Calculated properties

We ran r2SCAN on tetragonal Zr<sub>5</sub>FeSb<sub>2</sub> (I4/mcm) and found that its shortest Fe–Fe bond length is 2.76 angstrom, its shortest Zr–Zr bond length is 2.76 angstrom, its first-neighbor distance r(Zr–Fe) is 2.81 angstrom and its first-neighbor distance r(Zr–Sb) is 2.91 angstrom.
When trigonal LiInSiF<sub>6</sub> (P312) is calculated with r2SCAN, the first-neighbor distance r(Si–F) is 1.70 angstrom, the first-neighbor distance r(Li–F) is 2.01 angstrom and the first-neighbor distance r(In–F) is 2.76 angstrom.